Computed values

With GGA-PBE, we obtain for TaTi3Si2Ge2 [Pmmm] a cell volume per atom of 15.8 Å3/atom.
With GGA-PBEsol, we obtain for enargite-type Cu3PS4 an E_form of -0.33 eV atom⁻¹.